First-principles data

Q: What does PBEsol give for Mg5ZnO6 (C2/m)?
A: The a-axis length is 13.01 angstrom, the b is 2.989 angstrom, the unit cell dimension c is 5.970 angstrom, the ρ is 4.158 g/cc, the mean nearest-neighbor separation is 2.103 angstrom and the lattice parameter β (conventional cell) is 103.3 °.

Task: estimate the PBE result for orthorhombic ordered MnIrSn<sub>0.5</sub>Si<sub>0.5</sub> (Pmn2<sub>1</sub>, orthorhombic) (under biaxial strain of +1% in the (001) plane).
Answer: a-axis length 4.105 angstrom, b 6.219 angstrom, unit cell dimension c 7.509 angstrom, ρ 11.11 g/cc, mean nearest-neighbor separation 2.516 angstrom and shortest Sn nearest-neighbour distance 2.587 angstrom

Q: What does LDA give for tetragonal intermetallic Pt<sub>2</sub>NiCu<sub>9</sub> (P4/mmm, tetragonal)?
A: The a-axis length is 3.610 angstrom, the unit cell dimension c is 10.68 angstrom, the ρ is 12.18 g/cc, the mean nearest-neighbor separation is 2.505 angstrom, the shortest Ni nearest-neighbour distance is 2.458 angstrom and the longest Ni bond length in the first coordination shell is 2.553 angstrom.

Task: estimate the PBEsol result for trigonal scandium lutetium oxide (ScLuO<sub>3</sub>) (P3m1, trigonal).
Answer: a-axis length 3.453 angstrom, unit cell dimension c 5.591 angstrom, ρ 7.707 g/cc, mean nearest-neighbor separation 2.137 angstrom, shortest Sc nearest-neighbour distance 2.044 angstrom and longest Sc bond length in the first coordination shell 2.100 angstrom

Q: What does PBE give for tetragonal intermetallic AlCu (P4/mmm, tetragonal) (under biaxial strain of -2% in the (110) plane)?
A: The a-axis length is 2.849 angstrom, the unit cell dimension c is 3.222 angstrom, the ρ is 5.750 g/cc, the mean nearest-neighbor separation is 2.555 angstrom, the shortest Cu nearest-neighbour distance is 2.555 angstrom and the longest Cu bond length in the first coordination shell is 2.849 angstrom.
Measurements on unstrained AlCu (η, C2/m) find a density of 5.31 g/cm³.

Q: What does PBEsol give for chalcopyrite AgGaSe2 (I-42d) (-2.4% biaxial strain in the (001) plane)?
A: The a-axis length is 5.774 angstrom, the unit cell dimension c is 11.49 angstrom, the ρ is 5.819 g/cc, the mean nearest-neighbor separation is 2.459 angstrom, the shortest Ga nearest-neighbour distance is 2.420 angstrom and the longest Ga bond length in the first coordination shell is 2.420 angstrom.
Experimentally, unstrained AgGaSe2 (I-42d) has a density of 5.76 g/cm³. Experimentally, unstrained AgGaSe2 (chalcopyrite, I-42d) has a = 5.985, c = 10.9 Å (298 K).

Task: estimate the PBEsol result for Rb2PbO3 (Cmcm) (+0.8% uniaxial strain along [100]).
Answer: a-axis length 10.87 angstrom, b 7.447 angstrom, unit cell dimension c 6.027 angstrom, ρ 5.803 g/cc, mean nearest-neighbor separation 2.318 angstrom and shortest Pb nearest-neighbour distance 2.031 angstrom
In the lab, unstrained Rb2PbO3 (Pnma) shows a density of 5.69 g/cm³ (directly measured, not X-ray density).

Q: What does PBEsol give for WC-type NbN?
A: The a-axis length is 2.934 angstrom, the unit cell dimension c is 2.856 angstrom, the ρ is 8.340 g/cc and the mean nearest-neighbor separation is 2.215 angstrom.
Experiment gives NbN (P-6m2) a = 2.95, c = 2.772 Å (WC type, N-deficient, NbN0.80-NbN0.90). Experiment gives NbN (hexagonal) a density of 8.43 g/cm³.